Calculated properties

Compound & Symmetry & Case & Functional & Remark & ΔE_f [eV] \\
\hline
HfZrC2 & P4/mmm & neutral Zr-on-Hf antisite, 32-atom cell, from the pure elements & PET-MAD-S 1.6 (machine-learned potential) & - & 0.14 \\
hexagonal LiMg7 & No. 187 & neutral Mg-site vacancy (site 2 of 3), under +0.5% of biaxial strain in the (0001) plane, 48-atom cell, Li-rich & LDA & doubtful: it includes the strain energy of another functional's geometry & 0.94 \\
2H-LiNbS2 & - & neutral Nb-site vacancy, 32-atom cell, from the pure elements & PBE & doubtful: it includes the strain energy of another functional's geometry & 4.85 \\
orthorhombic Rh5Ga2As & No. 55 & neutral Rh-site vacancy (next to 2 As, 4 Ga and 8 Rh), 32-atom cell, from the pure elements & PBE & doubtful: it includes the strain energy of another functional's geometry & 0.76 \\
HgZnSSe & P3m1 & neutral S-on-Se antisite (next to 4 Zn), 32-atom cell, from the pure elements & PBE & doubtful: it includes the strain energy of another functional's geometry & -0.50 \\
monoclinic InAu7O4 & No. 12 & neutral O self-interstitial, 36-atom cell, from the pure elements & r2SCAN & - & -1.63 \\
hexagonal ordered Ta0.5Nb0.5N & No. 187 & neutral interstitial H, 36-atom cell, from the pure elements & PET-MAD-S 1.6 (machine-learned potential) & - & 1.12 \\
rhombohedral Mg2TiSnO6 & No. 146 & neutral Sn-site vacancy, 40-atom cell, from the pure elements & PBEsol & - & 10.13 \\
Au4PbBi & F-43m & neutral Pb interstitial, 24-atom cell, from the pure elements & PBE+D3(BJ) & doubtful: it includes the strain energy of another functional's geometry & 1.66 \\
monoclinic W2MoS6 & No. 8 & neutral S-site vacancy (site 5 of 6), 36-atom cell, from the pure elements & r2SCAN+rVV10 & doubtful: it includes the strain energy of another functional's geometry & 3.61 \\
monoclinic hafnium oxide & - & neutral Hf self-interstitial, 24-atom cell, O-rich & PBEsol & doubtful: it includes the strain energy of another functional's geometry & 16.14 \\
orthorhombic WMo2Si6 & No. 21 & neutral Si-site vacancy (next to 2 Mo, 5 Si and 3 W), 36-atom cell, from the pure elements & PBEsol & - & 1.59 \\
monoclinic ordered Hf0.5Zr0.5STe & No. 6 & neutral S-site vacancy (next to 2 Hf and 1 Zr), 24-atom cell, from the pure elements & r2SCAN+D3(BJ) & - & 4.51 \\
Hf3WAl2C2 & P3m1 & neutral W interstitial, 32-atom cell, from the pure elements & LDA & doubtful: it includes the strain energy of another functional's geometry & 1.68 \\
trigonal InGa2Al3N6 & No. 156 & neutral Ga-site vacancy (site 1 of 2), 36-atom cell, from the pure elements & PBEsol & - & 7.65 \\
Hf4TiN5 & I4/mmm & neutral N vacancy (next to 6 Hf), 50-atom cell, from the pure elements & PBEsol & doubtful & 3.36 \\
low quartz (silica) & - & neutral interstitial Cu, 27-atom cell, Si-rich & PBE+D3(BJ) & doubtful: it includes the strain energy of another functional's geometry & 4.62 \\
chalcopyrite copper gallium diselenide & - & neutral Ga-on-Cu antisite, 32-atom cell, from the pure elements & PBE & doubtful: it includes the strain energy of another functional's geometry & 1.80 \\
wurtzite cadmium sulfide & No. 186 & neutral Cd self-interstitial, 36-atom cell, S-rich & PBEsol & - & 3.39 \\
trigonal ordered In0.25Ga0.75Se & No. 156 & neutral Ga-site vacancy (site 2 of 3), 32-atom cell, from the pure elements & PBE+D3 & doubtful: it includes the strain energy of another functional's geometry & 2.31 \\
WMoS4 & P-3m1 & neutral W-on-Mo antisite, 48-atom cell, from the pure elements & LDA & doubtful: it includes the strain energy of another functional's geometry & 0.20 \\
cubic CaTiO3 & Pm-3m & neutral O vacancy, 40-atom cell, from the pure elements & r2SCAN & doubtful & 5.71 \\
cubic BaF2 & Fm-3m & neutral F vacancy, 24-atom cell, Ba-rich & PBE & - & 0.55 \\
monoclinic AuAg3Cu8Sn4 & No. 8 & neutral Ag-on-Cu antisite (site 6 of 6), 32-atom cell, from the pure elements & PET-OMAD-S (machine-learned potential) & - & 0.13 \\
trigonal Ta2NbC3 & No. 164 & neutral Ta-on-Nb antisite, 24-atom cell, from the pure elements & LAK & doubtful: it includes the strain energy of another functional's geometry & -0.07 \\
triclinic AuSn2Sb2 & No. 2 & neutral Au-on-Sb antisite, 30-atom cell, from the pure elements & PBEsol & - & -0.05 \\
cubic PbGe & No. 216 & neutral Pb-site vacancy, 32-atom cell, Pb-rich & PET-OMat-S (machine-learned potential) & - & 0.57 \\
rhombohedral ordered Sn0.25Si0.25Ge0.5 & No. 160 & neutral interstitial F, 32-atom cell, from the pure elements & LDA & doubtful: it includes the strain energy of another functional's geometry & -2.27 \\
cubic Na3AgIn2 & No. 227 & neutral Ag-site vacancy, 24-atom cell, from the pure elements & LDA & doubtful: it includes the strain energy of another functional's geometry & 0.83 \\
trigonal ordered SnS1.5Se0.5 & No. 156 & neutral Se-on-Sn antisite (next to 3 S and 3 Se), 24-atom cell, from the pure elements & LDA & doubtful: it includes the strain energy of another functional's geometry & 1.67 \\
monoclinic ZrTa2Nb3N6 & No. 8 & neutral N-site vacancy (next to 3 Nb and 3 Ta), 36-atom cell, from the pure elements & PET-MAD-S 1.6 (machine-learned potential) & - & 1.82 \\
3C-silicon carbide & - & neutral Si-site vacancy, 32-atom cell, C-rich & PBE+D3(BJ) & doubtful: it includes the strain energy of another functional's geometry & 7.27 \\